Computed values

According to BEEF-vdW, a (101) slab of RhCo4 (space group I4/mmm, tetragonal) (10.1 Å film) has a DOS near E_F (about ±0.2 eV) of 1.288 states/eV per atom, a spin polarisation in the vicinity of the Fermi level of -58.36 % and a largest on-site spin moment of 1.857 μ_B. At the HISS level, a (11-20) slab of InAu2Sb (space group R-3m, rhombohedral) (10.4 Å film) (remark: doubtful: the cell's symmetry or starting geometry may have kept it from a lower structure) shows a DOS near E_F (about ±0.2 eV) of 0.418 states/eV per atom. According to MS-B86bl, a (110) slab of quaternary Heusler MnRhCoSn (8.6 Å film) has a DOS near E_F (about ±0.2 eV) of 0.466 states/eV per atom, a spin polarisation in the vicinity of the Fermi level of 23.59 % and a largest on-site spin moment of 3.911 μ_B. At the hybrid DFT (HSE06) level, a (110) slab of TiNbMnRu (space group F-43m, cubic) (8.6 Å film) (remark: doubtful: a missing or small moment may come from starting with too little spin, or none) shows a DOS near E_F (about ±0.2 eV) of 0.367 states/eV per atom. According to r2SCAN+D3(BJ)-ATM+SOC, a (100) slab of LaRhAgGa2 (space group P4/nmm, tetragonal) (6.5 Å film) has a DOS near E_F (about ±0.2 eV) of 0.537 states/eV per atom. According to SCAN+rVV10, AuAg4Zn4 (space group I4/mmm, tetragonal) has a DOS near E_F (about ±0.2 eV) of 0.266 states/eV per atom. At the WC level, the (11-20) surface of RuPt (space group P-6m2) (5.5 Å film) shows a DOS near E_F (about ±0.2 eV) of 1.688 states/eV per atom. At the BEEF-vdW level, a (110) slab of Sc4ZrRh (space group C2/m, monoclinic) (9.4 Å film) shows a DOS near E_F (about ±0.2 eV) of 1.277 states/eV per atom. At the hybrid DFT (HSE06) level, a (101) slab of TiTa4Nb5 (space group P4/mmm, tetragonal) (9.6 Å film) (remark: doubtful) shows a DOS near E_F (about ±0.2 eV) of 0.867 states/eV per atom. According to DFT (LDA), the (110) surface of Ir2InGa (space group P4/mmm) (12.6 Å film) has a DOS near E_F (about ±0.2 eV) of 0.554 states/eV per atom. According to DFT (r2SCAN), a thin (100)-oriented layer of CaIr2GaSi (about 8 Å thick (on the ordered crystal's own axes), with Sr for the outermost Ca) (remark: doubtful) has a DOS near E_F (about ±0.2 eV) of 0.411 states/eV per atom. At the r2SCAN+SOC level, CaCu2GaGe (space group Imm2) shows a DOS near E_F (about ±0.2 eV) of 0.362 states/eV per atom.